First-principles data

| compound | case | functional | remark | result |
|---|---|---|---|---|
| the gas-phase reaction CdBr2 → CdBr + Br | - | CCSD(T)//PBE0-D3(BJ) | - | bond dissociation enthalpy at 298 K 331.1 kJ/mol |
| melt-quenched amorphous InGaZnO4 (quench rate 270 K/ps) | O atom (bonded to 2 Ga and 1 Zn; 3.10 Å from the defect) at interstitial H (charge +1; as a hydroxyl; nearest metals Ga at 2.3 Å, Zn at 2.5 Å, Zn at 2.7 Å, In at 2.8 Å and In at 3.5 Å) | HSE06 on r2SCAN geometries | such values missed their lab check; a learned potential made the glass; includes a lasting rearrangement of the glass | quadrupole coupling C_Q of ¹⁷O 5.20 MHz |
| amorphous In-Zn oxide (In:Zn = 2:1) | In atom (bonded to 6 O; 3.16 Å from the defect) at interstitial H (charge -1; as H on metal; nearest metals Zn at 1.7 Å, In at 1.8 Å, Zn at 3.0 Å, In at 3.2 Å and In at 3.3 Å) | r²SCAN | not checked against measurements; a learned potential made the glass; usually not the lowest form at this charge; without the cell's charged background, about 0.2 eV higher per unit of positive charge; with the core hole its sign may differ | initial-state In 1s binding-energy shift (relative to its element's mean in the defect-free film) -0.05 eV; initial-state In 1s binding-energy shift (relative to the same atom without the defect) 0.04 eV |
| (111)-oriented rock-salt MgO/BeO superlattice | 3/1 cation-layer stacking, stress-free C2/m structure, apc ≤ bpc ≤ cpc, monodomain, fixed strain, T = 0 K | GGA-PBEsol | not checked against measurements; the rock-salt cell is probably only metastable; r2SCAN+rVV10 misses the rise in permittivity seen in real (Be,Mg)O films | mean static permittivity 11.5; static permittivity normal to the layers 11.4; static permittivity along a 8.89; static permittivity along b 12.9; static permittivity along c 12.9 |
| hydroxylated α-cristobalite SiO2(101) with 4.9 single silanols per nm² | etch step (*O)2SiF2 + HF(g) + H2O(g) → (*O)SiF3 + *OH + H2O(g) (HF breaking the Si-O back bond, with H2O as the proton's relay; once the site has reacted with 1 HF), 1.63 nm² slab cell | HSE06-D3(BJ)//r2SCAN+rVV10 | not checked against measurements | co-adsorption energy of both molecules before reaction (negative if bound) -1.23 eV; reaction energy (from the separated reactants to the separated products) -0.27 eV; reaction energy (from the separated reactants to the separated products, at the best site found) -0.39 eV; reaction energy (from the separated reactants to the adsorbed products, before desorption) -0.89 eV; desorption energy of the gaseous product 0.62 eV |
| 16-formula-unit anatase TiO2 supercell with 1 Te substituted for Ti | P-4m2, stress-free, parent anatase axes with a ≤ b | GGA-PBEsol | the same calculation in r2SCAN+rVV10 missed its lab check; functionals give different space groups | soft-mode frequency along a 108 cm-1; soft-mode frequency along b 108 cm-1; soft-mode frequency along c 245 cm-1 |
| atomic O adsorbed on Ir(111) precovered with 1.2 (MeCp) per nm² | slab cell with a surface area of 1.61 nm² | r2SCAN+rVV10//rev-vdW-DF2 | the same calculation in rev-vdW-DF2 missed its lab check on clean surfaces; the clean surface's cell may differ in width | change in adsorption energy from the clean surface (positive if weaker) -0.02 eV |
| H-terminated Si(001)-(2×1) | neutral N atom on Si's site, A_cell = 2.36 nm² | r2SCAN+rVV10 | includes a rearrangement of the surface; the dopant has lost some of that site's bonds | mean length of the N atom's bonds to the host (in the second atomic layer) 1.80 Å |
| polar orthorhombic (Pca21) ZrO2 with Y on 6.25% of the cation sites and F on 3.12% of the anion sites | stress-free, one quasi-random Zr30Y2O62F2 cell | HSE06 on r2SCAN+rVV10 geometries | not checked against measurements | calculated band gap (counting any defect levels) 5.5 eV |
| SF6 adsorbed on Ru(0001), with a full layer of H in fcc hollows | coverage 0.99 per nm², intact | r2SCAN+rVV10 | - | deformation energy of the surface 0.00 eV; deformation energy of the adsorbate 0.00 eV; interaction energy of the deformed adsorbate and surface -0.27 eV; nonlocal dispersion term of the adsorption energy -0.23 eV |
| gaseous WF3(OH)3 | - | PBE0-D3(BJ) | - | W-F distance (centre to ligand) 1.874 Å; W-O distance (centre to ligand) 1.862 Å; intrinsic atomic orbital charge on the central W 2.28 e; Bader charge on the central W 3.40 e |
| benzene adsorbed on bare anatase TiO2(101) | coverage 0.86 per nm², intact | ωB97M-V//r2SCAN+rVV10 | - | adsorption energy (negative if bound) -0.65 eV |